PBEsol gives polar orthorhombic (Pca21) Hf0.5Zr0.5O2 with Y on 12.5% of the cation sites and Nb on 12.5% of the cation sites (stress-free, one quasi-random Hf12Zr12Y4Nb4O64 cell, uniform polarization reversal through the tetragonal structure) (remark: the same calculation in r2SCAN+rVV10 missed its lab check; real films switch at far lower fields) a theoretical intrinsic coercivity from the steepest slope of the polarization-reversal path, forward of 9.1 MV/cm and an intrinsic coercive field from the maximum slope of the switching path, backward of 10.2 MV/cm. r2SCAN (VASP) predicts that Ta_Ru at the (111) intrinsic stacking fault in cubic elemental ruthenium (Ru) (#225) (relative to the bulk site) (remark: not checked against measurements) has an E<sub>seg</sub> (hexagonal stacking, 1.1 Å from the fault midplane) of 0.213 eV, a relative energy of the site with local cubic stacking at a distance of 3.2 Å from the middle of the fault of 0.053 eV, a relative energy of the site with local cubic stacking at a distance of 5.4 Å from the middle of the fault of -0.047 eV and a relative energy of the site with local cubic stacking at a distance of 9.8 Å from the middle of the fault of 0.003 eV. r2SCAN predicts that an In atom (bonded to 5 O; 3.18 Å from the defect) at an O vacancy holding one H (charge -1; as H on metal; the missing O was bonded to 1 In, 1 Ga and 1 Zn; nearest metals In at 1.8 Å, Zn at 1.9 Å, Ga at 2.1 Å, In at 2.7 Å and In at 3.5 Å) in amorphous InGaZnO<sub>4</sub> (remark: such values missed their lab check, which had only other elements; a learned potential made the glass; it may ionize in a larger cell; metals trap two of the electrons, and in HSE06 such forms are almost never as stable as charge +1) has a ¹¹⁵In quadrupolar coupling constant C_Q of -155 MHz and an asymmetry parameter η of the electric field gradient tensor of 0.45. r2SCAN+rVV10 gives polar orthorhombic (Pca21) ZrO<sub>2</sub> with Ge on 6.25% of the cation sites ((001)-oriented film at -1% biaxial strain, single Zr<sub>30</sub>Ge<sub>2</sub>O<sub>64</sub> special quasirandom structure) (remark: not checked against measurements) an a-axis length of 5.243 angstrom, a lattice constant b of 4.992 angstrom and a unit-cell dimension along the c axis of 5.100 angstrom. PBE0-D3(BJ)//ωB97X-D3(BJ) predicts that the gas-phase dissociative ionization e⁻ + MoCp2(OH) → MoCp(OH)⁺ + Cp + 2 e⁻ (remark: not checked against measurements) has a 0 K thermochemical limit for the reaction of 9.17 eV. LDA on r2SCAN+rVV10 geometries predicts that a free-standing (001) film of 6 cation layers cut from monoclinic (P21/c) HfO2 (2×1 cell, bare, doped with 1 Si for Hf per 53 Å² cell, dopants in the outermost cation layer) (remark: not checked against measurements; includes a lasting rearrangement of the host) has a Si incorporation energy with uptake of α-cristobalite SiO2 and release of monoclinic HfO<sub>2</sub> of -0.532 eV per Si and a doping-induced change in the vacuum level difference (dopant-side surface minus opposite surface) of 0.75 eV. transition-state theory on r2SCAN+rVV10 predicts that the reaction [C5H7O2]* + Ru(C6H6)(chd) → [C5H7O2]Ru(C6H6)* + chd (Ru(C6H6)(chd) = (benzene)(1,3-cyclohexadiene)ruthenium) at a full inhibitor layer of acetylacetone (enol) (bound by Hacac + NH2* → C5H7O2* + NH3; 3.4 per nm²) on amorphous Si<sub>3</sub>N<sub>4</sub> with 4.3 NH<sub>2</sub> and 4.3 NH per 100 Å² of surface (lateral cell area 1.16 nm², under 10 Pa of gas) (remark: not checked against measurements; from a constrained structure, not a true saddle; its edge-sharing tetrahedra may be unusually reactive; one patch of a glass that a learned potential made; the products lie above the transition state; the slab has a lower form; with estimated vibrations) has a k<sub>B</sub> T² d ln k/dT for the reaction from the adsorbed state at 250 °C of 2.76 eV, a log10 of the attempt frequency for reaction from the adsorbed state in s⁻¹ at 250 °C of 13.3, a log10 of the rate constant from the adsorbed state in s⁻¹ at 250 °C of -13.3 and a log10 of the reaction probability at 250 °C of -28.9. r2SCAN+rVV10 predicts that a ferroelectric Pca2_1 Hf<sub>0.5</sub>Zr<sub>0.5</sub>O<sub>2</sub>(001) film sandwiched between W(110) electrodes under short-circuit conditions (8 cation planes thick, ordered alloy, bcc W strained to fit the film, abrupt single-domain model, polarization counted from cubic fluorite, with 1/2 O removed and 1/2 F added for each outermost cation at its top interface, polarized away from the top interface) (remark: not checked against measurements) has a shift in the top-electrode electron injection barrier, referenced to the stoichiometric interface of -0.24 eV. r2SCAN+rVV10 gives an antiparallel bilayer of HfS2 on H-MoTe2 with its upper layer shifted 1/6 of the cell's long diagonal from AbA AcB stacking (sites lettered from the bottom, anions in capitals, strained to a common lattice, AbA BaC is at 1/3) (remark: not checked against measurements; rough, as the gap is nearly or fully closed) a total energy minus that of the AbA BaC stacking sequence of 38.93 meV per unit cell, an interlayer gap Δz between the interfacial atomic planes of 3.632 angstrom and an electrostatic potential offset between vacuum plateaus (top minus bottom) of -153.0 mV. optB88-vdW//rev-vdW-DF2 gives *Al(CH<sub>3</sub>)<sub>3</sub>F + *IrF<sub>5</sub> → *Al(CH<sub>3</sub>)<sub>2</sub>F + *Ir(CH<sub>3</sub>)F<sub>5</sub> on the mixed Al/Ir-terminated IrAl(110) surface (remark: this method puts whole depositions too far uphill) a reaction energy for separately adsorbed reactants and products of 0.73 eV. B2GP-PLYP-D3(BJ)//ωB97X-D3(BJ) predicts that the gas-phase dissociation GeCl2(PMe3) → GeCl(PMe3) + Cl (remark: not checked against measurements) has an energy required to break the bond at T = 0 K of 3.96 eV. r2SCAN+rVV10 predicts that a neutral Sn atom on Si's site in 2×1-reconstructed, hydrogen-passivated silicon (001) surface under +1.5% epitaxial strain (A<sub>cell</sub> = 2.44 nm²) (remark: its k-points omit Γ, so the gap may be too wide) has a highest occupied level of the slab (with Sn in the fourth atomic layer (between the dimer rows), relative to vacuum) of -5.00 eV, a lowest unoccupied level of the slab (with Sn in the fourth atomic layer (between the dimer rows), relative to vacuum) of -3.72 eV, a highest occupied level of the slab (with Sn in the fourth atomic layer (under a dimer row), relative to vacuum) of -5.01 eV and a lowest unoccupied level of the slab (with Sn in the fourth atomic layer (under a dimer row), relative to vacuum) of -3.73 eV. r2SCAN+rVV10 gives the etch step (*O)3Si(SH) + H2O(g) → (*O)3Si(OH) + H2S(g) (H2O replacing SH) on hydroxylated (101) face of α-cristobalite (SiO<sub>2</sub>) bearing 4.9 Q³ silanols per nm² (A<sub>cell</sub> = 1.63 nm²) (remark: charges from the smooth valence density) a q<sub>Bader</sub>(reacting Si) at the TS of 3.20 e, a q<sub>Bader</sub>(reacting S) at the TS of -0.56 e, a q<sub>Bader</sub>(reacting O) at the TS of -1.47 e and a q<sub>Bader</sub>(reacting H) at the TS of 0.63 e. scalar-relativistic Hartree-Fock gives the Se + Tl system (two neutral atoms in free space) (lowest potential curve found, separated-atom asymptote set to zero) (remark: not checked against measurements; lacks spin-orbit coupling, which matters here) a pair interaction energy at an interatomic distance of 1.8 Å of 6.200 eV, a pair interaction energy at an interatomic distance of 2 Å of 1.492 eV and a pair interaction energy at an interatomic distance of 2.2 Å of -0.419 eV. HSE06 predicts that an added N atom (bonded to 1 O at 1.54 Å, 1 Al at 1.87 Å, 1 Ga at 2.04 Å and 1 In at 2.27 Å; 0.1 Å into the amorphous InGaZnO4 from the interface) at an O vacancy with added N (charge +1; 0.1 Å into the amorphous InGaZnO4 from the interface) in a stack of bilayer of a-Al<sub>2</sub>O<sub>3</sub> on top of a-InGaZnO<sub>4</sub> (remark: one small model of the interface; includes a wider rearrangement of the stack) has an IAO atomic charge of nitrogen in the electronic ground state of -0.60 e. harmonic transition-state theory on rev-vdW-DF2 gives CHOH* dissociation to CH* + OH* on CoSi<sub>2</sub>(111)-Si (remark: this method missed its lab check on barriers) a log10 of the forward rate coefficient in s⁻¹ at 200 °C of 7.9, a log10 of the forward rate coefficient in s⁻¹ at 300 °C of 8.7, a log10 of the forward rate coefficient in s⁻¹ at 400 °C of 9.3 and a base-10 logarithm of the per-site reverse rate constant in s⁻¹ at 300 °C and unit coverages of 4.7. HSE06 ΔSCF on r2SCAN geometries gives copper in an interstitial position (Cu<sub>i</sub>) in gallium monoarsenide (GaAs) (charge +1, atom: Cu with 4 As at 2.50 to 2.51 Å and 6 Ga at 2.87 to 2.89 Å, part of the defect) (remark: such values missed their lab check, which had only other elements; one k-point can split like atoms by about 0.3 eV) a Cu 2p core-level binding energy shift relative to substitutional Cu on the Ga site in charge state -2 of 1.82 eV. r2SCAN+rVV10//rev-vdW-DF2 predicts that the surface reaction SiH<sub>2</sub>F_ads → SiH<sub>2</sub>_ads + F_ads on CoSi(100), Co/Si termination (remark: not checked against measurements; the slab's lower magnetic state isn't used) has a reaction energy for separately adsorbed reactants and products of 0.30 eV. r2SCAN predicts that (111) cleavage through a layer of substitutional Co on Al sites in cubic aluminium (Al) (#225) (Γ_Co = 3.63 nm⁻² (1 per 4 primitive 2D cells), cell charge q = 0, cut between atomic planes spaced by 2.30 Å, post-cleavage state with Co on the geometry-optimized surface) has a q<sub>Bader</sub>(Co) of -1.29 e, a minimum Co-Al distance of 2.525 angstrom, a height h_Co above the highest host surface atom of -0.31 angstrom and a magnetic moment on the Co atom of 1.33 μB. PBEsol gives a 4-atom Pt cluster on bare α-Al2O3(0001) (lowest form found, unreacted with the surface) (remark: the same calculation in r2SCAN+rVV10 missed its lab check; the program warned about an electronic state; the flat form isn't level) a binding energy per atom relative to free atoms (positive = bound) of 4.37 eV. PBE0-D3(BJ) gives gaseous SbMe2(NCO) an electric dipole moment of 3.88 D, a HOMO eigenvalue of -7.04 eV, a computed ΔE<sub>HOMO</sub>-LUMO of 6.00 eV, an E<sub>ZPE</sub> of 224.8 kJ mol⁻¹, a S°_298 of 396 J/(mol K) and a harmonic wavenumber of the strongest infrared band of 2334 cm-1. ωB97X-D3(BJ) predicts that gaseous IrH(CH2CHCH2)Cl(CO)2 has a dipole moment μ of 4.81 D. HSE06 + one-dimensional multiphonon theory gives the vacancy–vacancy complex (VSi–VSi) in elemental silicon (Si) (μ<sub>tot</sub>(q = 0) = 0 μB, μ<sub>tot</sub>(q = -1) = 1 μB) (remark: may be a broken-symmetry spin state; the spin is unsure; from an extrapolated curve; other routes probably dominate; such values missed their lab check badly, and real capture can be far faster) a hole capture cross section by direct multiphonon emission at 300 K for the defect in charge state -1 of 4.8e-21 cm², a hole capture cross section by direct multiphonon emission at 150 K for the defect in charge state -1 of 2.5e-24 cm², a hole capture cross section by direct multiphonon emission at 450 K for the defect in charge state -1 of 2.3e-19 cm², a direct multiphonon hole capture coefficient at 300 K for the defect in charge state -1 of 7.5e-14 cm³/s and a thermal activation energy of σ<sub>p</sub> near 300 K, hole capture by the defect in charge state -1 of 0.27 eV. scalar-relativistic PBE0 predicts that an isolated pair of neutral Zn and In atoms (lowest electronic state found, head-on collision, by centre-of-mass energy) (remark: not checked against measurements) has a minimum approach distance at an energy of 1000 eV of 0.627 angstrom and a minimum approach distance at an energy of 3000 eV of 0.4534 angstrom.